| compound | space group | case | functional | theoretical band gap [eV] |
|---|---|---|---|---|
| intermetallic W3Mn3Pt2 | P-6m2 | - | GGA-PBE | 0.00 |
| Ge2TiSnO6 | I4mm | 6 GPa | PW91+U | 1.60 |
| Te2PbO6 | P2_1/c | - | PW91 | 1.66 |
| K6NCl3 | Fm-3m | - | GGA-PBEsol | 0.00 |
| Lu3Pt2NiBi3 | Imm2 | - | GGA-PBEsol | 0.00 |
| intermetallic RhPd | R-3m | +2.25% biaxial strain in (0001), no Poisson relaxation | GGA-PBEsol | 0.00 |
| LaScAl2O6 (lanthanum scandium aluminum oxide) | Imm2 | +1.5% strain applied along the [001] axis | GGA-PBE | 3.64 |
| Al2PSb | R3m | +1.2% shear strain between [1-100] and [11-20] | HSE06@PBE | 0.91 |
| SnMoS4 (tin molybdenum sulfide) | Imma | - | RPBE | 0.00 |
| InGaCdO4 | R3m | on the lattice of InGaZnO4 | GGA-PBE | 1.00 |
| In6WO12 (indium tungsten oxide) | R-3 | (0001) plane strained biaxially by -0.75% | GGA-PBEsol | 2.16 |
| VGeSn | Fdd2 | - | AM05 | 0.00 |